- Ca2Sn3 [Immm, no. 71]: HSE06 (remark: without LO-TO splitting) highest phonon wavenumber at q = 0 (without LO–TO splitting) 190 cm-1
- CsRbSn2O3 [R-3m], -0.8% biaxial strain in the (10-10) plane: PBEsol (remark: without LO-TO splitting) highest phonon wavenumber at q = 0 (without LO–TO splitting) 676 cm-1